{"formula": "subsurface interstitial H under the Ru/Si-terminated CsCl-type RuSi(110) surface", "case": "the most weakly bound atom of an adsorbed layer of 9.6 H atoms/nm² (7 per cell), with the others left on the surface, most stable site up to 2.15 Å deep", "xc": "rev-vdW-DF2", "remark": "this method missed its lab check on pure metals", "E − E(H on surface) [eV]": 1.29}
{"formula": "subsurface interstitial H under the Al-terminated θ-CuAl2(001) surface", "case": "the most weakly bound atom of an adsorbed layer of 9.6 H atoms/nm² (7 per cell), with the others left on the surface, most stable site 2.15 to 5 Å deep", "xc": "BEEF-vdW on rescaled rev-vdW-DF2 geometries", "remark": "the same calculation in rev-vdW-DF2 missed its lab check on pure metals", "E − E(H on surface) [eV]": 0.51}